First-principles data

| formula | space group | case | method | mean density of states in a window of roughly ±0.2 eV centred on E$_{F}$ [states/eV per atom] |
|---|---|---|---|---|
| orthorhombic AuCaLi | Imm2, orthorhombic | - | HSE | 0.391 |
| ZrHf2NbN4 | P4/mmm | - | LDA (VWN) | 0.350 |
| tetragonal Au$_{2}$Ge$_{2}$Y | I4/mmm, tetragonal | at a pressure of 3 GPa | GGA-PBEsol | 0.243 |
| tetragonal AsCaGeRu$_{2}$ | I4mm, tetragonal | same cell size and shape as SrRu$_{2}$GeAs | HSE | 0.408 |